Formula & Symmetry & Case & Method & Remark & Result \\
\hline
orthorhombic CoCrFeO$_4$ & #74 & - & HSE06 & not the ground state & density of states within about 0.4 eV of the Fermi level 0.000 states/eV per atom; largest spin moment on one atom 4.033 μB \\
orthorhombic CoNi$_2$Cu$_3$Al$_6$ & #65 & Pt-for-Ni substitution (Pt$_\text{Ni}$), 1 of 4 replaced & HSE06 & doubtful & substitution energy -0.91 eV \\
orthorhombic Ta$_5$Nb$_3$Si$_6$ & #38 & - & optB88-vdW & - & calculated band gap 0.00 eV \\
Zn5SSe3Te & R3m & (11-20) surface, 4.0 Å film & r2SCAN & - & ionization potential 6.01 eV \\
InSiTe3 & P-31m & sheet, 2 layers & GW (G0W0@r²SCAN) & - & calculated band gap 1.50 eV \\
Hf3CuC & Cmcm & (110) surface, 12.6 Å film & PBEsol & - & work function 3.22 eV \\
trigonal K$_2$Sr$_2$Ge$_2$O$_7$ & #147 & - & HSE06 & - & energy of formation -2.07 eV per atom \\
Sr2Zn4Ga3Ge & C222 & neutral Zn-on-Ga antisite (5-fold site), 30-atom cell, from the pure elements & HSE06 & doubtful: it includes the strain energy of another functional's geometry & defect formation energy 0.51 eV \\